Calculations on La2CuFeO6 (R-3) with r2SCAN+U yield an E above hull of 0.0 meV per atom and a density of 6.94 g/cm^3.
Calculations on Ba3LaSn2O9 (P-3m1) with r2SCAN yield a D(EF) of 0.51 per eV per atom.